DFT results

We ran r2SCAN+rVV10 on tetragonal ordered Cd<sub>0.4</sub>Hg<sub>0.4</sub>Zn<sub>0.2</sub>Se (I-4m2) and found that its calculated electronic band gap is 0.25 eV.
We ran GGA-PBEsol on the (11-20) face of trigonal Ru<sub>2</sub>CoNi<sub>3</sub> intermetallic (P3m1) (film 7.8 angstroms in thickness) and found that its calculated electronic band gap is 0.00 eV.
When monoclinic Zn<sub>3</sub>Cd<sub>3</sub>TeS<sub>3</sub>Se<sub>2</sub> (Cm) is calculated with r²SCAN, the calculated electronic band gap is 1.23 eV.
When the (101) face of tetragonal MgPd<sub>5</sub>Ag<sub>4</sub> intermetallic (P4/mmm) (film 9.3 angstroms in thickness) is calculated with HISS, the calculated electronic band gap is 0.00 eV.
We ran HSEsol on the (001) face of tetragonal Pd<sub>3</sub>Cu<sub>2</sub> intermetallic (P4/mmm) (film 9.0 angstroms in thickness) and found that its calculated electronic band gap is 0.00 eV.
When the (101) face of tetragonal Ta<sub>5</sub>Fe intermetallic (P4/mmm) (film 12.1 angstroms in thickness) is calculated with HSE06, the calculated electronic band gap is 0.00 eV.
When monoclinic ordered W<sub>0.4</sub>Mo<sub>0.6</sub>S<sub>1.2</sub>Se<sub>0.8</sub> (Cm) is calculated with EV93, the calculated electronic band gap is 1.09 eV.
We ran r²SCAN on the (110) face of L10 NiFe (film 5.2 angstroms in thickness) and found that its calculated electronic band gap is 0.00 eV.
We ran optB86b-vdW on tetragonal RhPd<sub>8</sub> intermetallic (I4/mmm) and found that its calculated electronic band gap is 0.00 eV.
We ran HISS on tetragonal BaPt<sub>4</sub>B<sub>4</sub> (barium platinum boride) (I4/m) and found that its calculated electronic band gap is 0.00 eV.
When orthorhombic Ca<sub>2</sub>PdAgP<sub>2</sub> (calcium palladium silver phosphide) (Amm2) is calculated with EV93, the calculated electronic band gap is 0.00 eV.
When the (11-20) face of rhombohedral Cs<sub>4</sub>ZnAs<sub>2</sub> (cesium zinc arsenide) (R-3m) (film 15.4 angstroms in thickness) is calculated with HISS+SOC, the calculated electronic band gap is 1.02 eV.